A-La2O3, N–Hf complex (N_O–Hf_La) by DFT (r2SCAN) (remark: the host may rearrange around N_O(+2)) → binding energy (positive if they attract) (Hf_La(+1) + N_O(+2) → Hf_La–N_O(+3)) 0.67 eV
alpha-BaZn2As2 (space group Pnma), neutral As vacancy, site 4c at 0.48 0.25 0.66, As-rich by DFT (r2SCAN) → defect formation energy 3.20 eV
NaAu2 (space group Fd-3m), (100) surface, ending in half a plane of Na over 2 Au by DFT (r2SCAN) → tensile surface stress averaged over directions 0.7 N/m
Cu2MgSiS4 (space group Pmn21), P on Si's site by hybrid DFT (HSE06) (remark: further charges may be stable) → transition level above valence band (+1/-1) 1.71 eV, transition level below conduction band (+1/-1) 1.36 eV
CdIn4P4S (space group R3m), (11-20) surface, ending in CdIn4P4S over CdIn4P4S by r2SCAN+rVV10 → outer atoms move out from slab middle (P) 0.25 Å, outer atoms move out from slab middle (In) -0.43 Å, outer atoms move out from slab middle (Cd) -0.47 Å, outer atoms move out from slab middle (S) 0.04 Å
AlLa3S7Ti (space group P63, hexagonal), neutral Ti monovacancy (V_Ti), Ti-rich growth conditions by DFT (r2SCAN) → unrelaxed formation energy 2.04 eV, change of net moment -4 μB
Ba2SrBN3 (space group P4/mmm), (100) surface, ending in half a plane of Ba2N over SrBN2, from the bulk band edges by DFT (r2SCAN) (remark: The ionisation energy lies outside the usual range, so it may be wrong) → electron affinity 0.24 eV
Be2Se3Zn (space group Cc, monoclinic), Se antisite on the Zn site (Se_Zn), defect formation energy minimized over growth conditions by r2SCAN with HSE06 band edges → formation energy with Fermi level at valence band top (charge +2) 1.23 eV, formation energy with Fermi level at valence band top (charge +1) 1.46 eV, formation energy with Fermi level at valence band top (charge 0) 2.30 eV, formation energy with Fermi level at valence band top (charge -1) 4.35 eV, formation energy with Fermi level at valence band top (charge -2) 6.51 eV
AcMgGeBr (space group R-3m) by r2SCAN+rVV10 → exfoliation energy 12.5 meV/Å², exfoliation energy 28 meV/atom, layer ionisation energy 4.70 eV
ordered Sn0.125Ge0.875Te (01-15) surface (space group R3m, rhombohedral), outermost layer 4 Te, subsurface 4 Ge, from the bulk band edges by hybrid DFT (HSE06) → ionization potential 4.55 eV
(Ta0.75Nb0.25)2O5 (space group C2/c, monoclinic), random solid solution by hybrid DFT (HSE06) → theoretical band gap with spin-orbit coupling 4.41 eV
GaInO4Zn (space group P2/m, monoclinic), H–Sn complex (H_i–Sn_Ga), ordered alloy structure by DFT (r2SCAN) → transition level above valence band (+2/0) 1.83 eV